First-principles data

1. Mo2Se3S, two-dimensional crystal: HSE06@PBE (remark: doubtful) ionization potential 5.71 eV
2. lutetium fluoride LuF3 in P-3m1, #164, -3.6% axial strain in the [0001] direction: LDA frequency of the lowest Γ-point optical mode (negative values denote imaginary frequencies) -41.64 cm-1
3. Zn7HgSe4S4 in Pm, #6, +1% isotropic strain within the (001) plane: PBE average electron effective mass 0.11 m_0
4. BTiN2Cl in I-4m2: PBEsol crystallographic density Dx 3.433 g/cm³, mean nearest-neighbour (NN) spacing 1.745 Å, a 3.713 Å, c lattice constant 8.570 Å, Ti-site bond length averaged over the 4 nearest neighbours 2.014 Å